Simulation summary

- sylvanite (AgAuTe4), r2SCAN cell and atomic positions, with c > a > b: r2SCAN + Boltzmann transport with a constant mean free path (remark: this method missed its lab check; without dispersion, so weakly bound layers or chains may lie too far apart; its Fermi surface is small, so slight doping could change this greatly; it has a gap, or nearly one, in some functional, so may be no metal; the bands' parts of the mean Hall coefficient nearly cancel, so unequal scattering could change even its sign; so anisotropic that a polycrystal's value can lie far from the mean) ordinary ⟨RH⟩ (295 K, B → 0, orientation average) 168 ×10⁻¹⁰ m³/C
- dihafnium silicide (#140), r2SCAN lattice parameters and atomic positions: r2SCAN + spin-orbit coupling + Boltzmann transport with a constant relaxation time (remark: the same calculation in r2SCAN missed its lab check on Hall coefficients for a constant mean free path; a component's sign depends on the scattering that is assumed; so anisotropic that a polycrystal's value can lie far from the mean) ordinary Hall coefficient R0 at 295 K in a weak field parallel to a (negative for electron-like carriers) 1.34 ×10⁻¹⁰ m³/C, 295 K low-field ordinary Hall coefficient (B along c, electrons negative, holes positive) 24.0 ×10⁻¹⁰ m³/C, ordinary ⟨RH⟩ (295 K, B → 0, orientation average) 8.91 ×10⁻¹⁰ m³/C
- Hf2Pd (#139): RPBE + Boltzmann transport with electron-phonon scattering (remark: the same calculation in r2SCAN missed its lab check on Hall coefficients for a constant mean free path) ordinary Hall coefficient R0 at 295 K in a weak field parallel to a (negative for electron-like carriers) 3.04 ×10⁻¹⁰ m³/C, 295 K low-field ordinary Hall coefficient (B along c, electrons negative, holes positive) -3.42 ×10⁻¹⁰ m³/C, ordinary ⟨RH⟩ (295 K, B → 0, orientation average) 0.885 ×10⁻¹⁰ m³/C, phonon-limited μH at 295 K (from directional averages) 4.7 cm²/(V s)
- CaRu2As2 (I4/mmm), r2SCAN structure: r2SCAN + spin-orbit coupling + Boltzmann transport with a constant mean free path (remark: the same calculation in r2SCAN missed its lab check) ordinary Hall coefficient R0 at 295 K in a weak field parallel to a (negative for electron-like carriers) 2.60 ×10⁻¹⁰ m³/C, 295 K low-field ordinary Hall coefficient (B along c, electrons negative, holes positive) -4.47 ×10⁻¹⁰ m³/C, ordinary ⟨RH⟩ (295 K, B → 0, orientation average) 0.242 ×10⁻¹⁰ m³/C
- L12 YPd3 (#221), r2SCAN lattice parameters and atomic positions: r2SCAN + Boltzmann transport with a constant relaxation time (remark: this method missed its lab check on Hall coefficients for a constant mean free path) ordinary RH at 295 K (low-field limit, negative if electron-like) 0.831 ×10⁻¹⁰ m³/C
- LaIrAs (I41md), r2SCAN structure: LAK + Boltzmann transport with a constant relaxation time (remark: the same calculation in r2SCAN missed its lab check on Hall coefficients for a constant mean free path; a component's sign depends on the scattering that is assumed) ordinary Hall coefficient R0 at 295 K in a weak field parallel to a (negative for electron-like carriers) 2.16 ×10⁻¹⁰ m³/C, 295 K low-field ordinary Hall coefficient (B along c, electrons negative, holes positive) -0.593 ×10⁻¹⁰ m³/C, ordinary ⟨RH⟩ (295 K, B → 0, orientation average) 1.24 ×10⁻¹⁰ m³/C
- Fe2P-type Pt2Ge, r2SCAN lattice parameters and atomic positions: PBEsol + Boltzmann transport with a constant mean free path (remark: the same calculation in r2SCAN missed its lab check; the mean Hall coefficient's sign depends on the scattering that is assumed) ordinary Hall coefficient R0 at 295 K in a weak field parallel to a (negative for electron-like carriers) 5.75 ×10⁻¹⁰ m³/C, 295 K low-field ordinary Hall coefficient (B along c, electrons negative, holes positive) -2.56 ×10⁻¹⁰ m³/C, ordinary ⟨RH⟩ (295 K, B → 0, orientation average) 2.98 ×10⁻¹⁰ m³/C
- Y3Rh2Si3 (#63), r2SCAN-optimized geometry with lattice parameters a < b < c: r2SCAN + spin-orbit coupling + Boltzmann transport with a constant mean free path (remark: the same calculation in r2SCAN missed its lab check; the mean Hall coefficient's sign depends on the scattering that is assumed) ordinary Hall coefficient R0 at 295 K in a weak field parallel to a (negative for electron-like carriers) -5.17 ×10⁻¹⁰ m³/C, low-field Hall coefficient R0 for H ∥ b at T = 295 K -3.89 ×10⁻¹⁰ m³/C, 295 K low-field ordinary Hall coefficient (B along c, electrons negative, holes positive) 1.73 ×10⁻¹⁰ m³/C, ordinary ⟨RH⟩ (295 K, B → 0, orientation average) -2.44 ×10⁻¹⁰ m³/C
- CaCu2Sn2 (#12), r2SCAN-optimized geometry with lattice parameters b < c < a: r2SCAN + spin-orbit coupling + Boltzmann transport with a constant relaxation time (remark: the same calculation in r2SCAN missed its lab check on Hall coefficients for a constant mean free path) ordinary ⟨RH⟩ (295 K, B → 0, orientation average) 1.33 ×10⁻¹⁰ m³/C
- A15 Mo3Ga (#223), r2SCAN lattice parameters and atomic positions: PBEsol + Boltzmann transport with a constant relaxation time (remark: the same calculation in r2SCAN missed its lab check on Hall coefficients for a constant mean free path) ordinary RH at 295 K (low-field limit, negative if electron-like) -0.352 ×10⁻¹⁰ m³/C
- PdSbTe (P213), r2SCAN structure: HSE06 + Boltzmann transport with a constant relaxation time (remark: the same calculation in r2SCAN missed its lab check on Hall coefficients for a constant mean free path; the mean Hall coefficient's sign depends on the scattering that is assumed) ordinary RH at 295 K (low-field limit, negative if electron-like) -2.11 ×10⁻¹⁰ m³/C
- LiCu2Ge (#225), r2SCAN lattice parameters and atomic positions: HSE06 + Boltzmann transport with a constant relaxation time (remark: the same calculation in r2SCAN missed its lab check on Hall coefficients for a constant mean free path) ordinary RH at 295 K (low-field limit, negative if electron-like) 1.36 ×10⁻¹⁰ m³/C
- Heusler LuNi2Sn (Fm-3m), r2SCAN structure: r2SCAN + spin-orbit coupling + Boltzmann transport with a constant relaxation time (remark: the same calculation in r2SCAN missed its lab check on Hall coefficients for a constant mean free path) ordinary RH at 295 K (low-field limit, negative if electron-like) 3.97 ×10⁻¹⁰ m³/C
- Zr5AlSb3 (#193), r2SCAN lattice parameters and atomic positions: HSE06 + Boltzmann transport with a constant relaxation time (remark: the same calculation in r2SCAN missed its lab check on Hall coefficients for a constant mean free path) ordinary Hall coefficient R0 at 295 K in a weak field parallel to a (negative for electron-like carriers) 3.04 ×10⁻¹⁰ m³/C, 295 K low-field ordinary Hall coefficient (B along c, electrons negative, holes positive) -11.2 ×10⁻¹⁰ m³/C, ordinary ⟨RH⟩ (295 K, B → 0, orientation average) -1.71 ×10⁻¹⁰ m³/C
- ZrSn2 (#70), r2SCAN-optimized geometry with lattice parameters a < b < c: PBEsol + Boltzmann transport with a constant relaxation time (remark: the same calculation in r2SCAN missed its lab check on Hall coefficients for a constant mean free path; the mean Hall coefficient's sign depends on the scattering that is assumed) ordinary Hall coefficient R0 at 295 K in a weak field parallel to a (negative for electron-like carriers) -1.40 ×10⁻¹⁰ m³/C, low-field Hall coefficient R0 for H ∥ b at T = 295 K -2.02 ×10⁻¹⁰ m³/C, 295 K low-field ordinary Hall coefficient (B along c, electrons negative, holes positive) -2.02 ×10⁻¹⁰ m³/C, ordinary ⟨RH⟩ (295 K, B → 0, orientation average) -1.81 ×10⁻¹⁰ m³/C
- CaIr3Si7 (#167), r2SCAN lattice parameters and atomic positions: r2SCAN + Boltzmann transport with a constant mean free path (remark: this method missed its lab check) ordinary Hall coefficient R0 at 295 K in a weak field parallel to a (negative for electron-like carriers) 3.08 ×10⁻¹⁰ m³/C, 295 K low-field ordinary Hall coefficient (B along c, electrons negative, holes positive) 8.06 ×10⁻¹⁰ m³/C, ordinary ⟨RH⟩ (295 K, B → 0, orientation average) 4.74 ×10⁻¹⁰ m³/C